When a free-standing (-111) film of 6 cation layers cut from monoclinic (P21/c) HfO2 (bare, doped with 2 Sm for Hf and 1 O vacancy per 44 Å² cell, dopants in the second cation layer) is calculated with r2SCAN+rVV10 (remark: not checked against measurements), the mean effective co-ordination number of samarium is 7.1, the mean Sm–ligand bond length is 2.344 Å, the avg. Sm partial charge (Bader) is 2.13 e, the closest Sm···Sm contact distance is 3.66 Å, the shortest Sm–V_O distance is 3.44 Å and the bond-vector change averaged over bonds far from the dopants is 0.06 Å.